Calculated properties

crystal & space group & functional & highest zone-centre mode frequency from r²SCAN, neglecting LO–TO splitting [cm⁻¹] & largest imaginary phonon frequency (r2SCAN, given as negative, 0 if none) [cm⁻¹] & lowest Γ-point optical phonon frequency (r2SCAN, negative if imaginary) [cm⁻¹] & maximum phonon frequency (r2SCAN) [cm⁻¹] & lowest cell-doubling phonon frequency (r2SCAN, negative if imaginary) [cm⁻¹] \\
\hline
rhombohedral Tb3Co7Be2 & R-3m, no. 166 & r2SCAN, harmonic & 509 & -32 & 47 & 509 & -32 \\